Calculated properties

Within r²SCAN, Mn substituting for Al at the coincidence interface of NiAl(110) with Ta-terminated WC-type TaN(0001) (one solute atom per 1.51 nm², matched at 13:20 surface cells, rotated by 16.1°, TaN strained by 1.5% and -0.6%) (remark: not checked against measurements; an idealized interface, with no sites tried inside the TaN) is found to have a solute binding energy at the most stable site relative to a substitutional site in bulk NiAl, negative if bound of -0.26 eV.
Within r²SCAN, W incorporated on an interfacial Al lattice site in a commensurate NiAl(110)/Ru(0001) heterostructure (replacing the most compressed Al, coverage one solute atom per 0.93 nm², 8:15 matching of surface cells, rotation 30°, Ru strain -0.2% and -2.2%) (remark: not checked against measurements; an idealized interface, with no sites tried inside the Ru) is found to have a ΔE_seg from a substitutional site in bulk NiAl (negative = attractive) of -0.14 eV.
Within r²SCAN, Mn substituting for Al at the Σ9 (221)[1-10] symmetric tilt grain boundary in CsCl-type NiAl (solute swapped for an Al atom 2.7 Å from the plane of the boundary, one per 0.74 nm² of boundary area) (remark: not checked against measurements) is found to have a ΔE_seg from a substitutional site in bulk NiAl (negative = attractive) of 0.05 eV.
Within GGA-PBEsol, substitutional Mo on Ni sites at the NiAl(110)/O-terminated α-quartz SiO2(0001) coincidence interface (one solute atom per 1.74 nm², with SiO2 strained 2.9% and 0.8% to fit a 15:8 surface-cell match at 30° rotation) (remark: not checked against measurements; an idealized interface, with no sites tried inside the SiO2; the partner has distorted) is found to have a solute binding energy at the most stable site relative to a substitutional site in bulk NiAl, negative if bound of -0.92 eV.
substitutional Cl (for Al) at the NiAl/wurtzite-AlN (110)/(000-1) coincidence interface, AlN N-terminated (solute occupying an Al site 0.9 Å from the interface plane, one per 0.93 nm², surface cells matched 8:11, rotated by 12.4°, AlN strained 3.7% and -2.7%) was studied in r²SCAN (remark: not checked against measurements; an idealized interface, with no sites tried inside the AlN), where its ΔE_seg from a substitutional site in bulk NiAl (negative = attractive) equals -2.76 eV.